Calculated properties

When magnesium cadmium sulfide (MgCd2S3) [Pmn21, No. 31] is calculated with PET-MAD-S 1.6 (machine-learned potential), the V/N is 24 A^3/atom.

We ran DFT (PBE) on PbSnCl4 [R-3m] and found that its V/N is 29 A^3/atom.

We ran MACE-MPA-0 (machine-learned potential) on Li2TaNbO6 [R-3] and found that its V/N is 11 A^3/atom.

We ran r2SCAN meta-GGA on Y4BiSb3 [Pm-3m] and found that its V/N is 30 A^3/atom.

When intermetallic CaGa2 [P63/mmc, No. 194] is calculated with PET-OMat-S (machine-learned potential), the V/N is 22 A^3/atom.

When ordered Sn0.375Ge0.625 [Cm, No. 8] is calculated with PET-MAD-S 1.6 (machine-learned potential), the V/N is 28 A^3/atom.

We ran SevenNet-l3i5 (machine-learned potential) on ordered SnS1.25Te0.75 [Cm, No. 8] and found that its V/N is 29 A^3/atom.

When magnesium cadmium zinc oxide (MgCdZn3O5) [Cm, No. 8] is calculated with DFT (PBEsol), the V/N is 13 A^3/atom.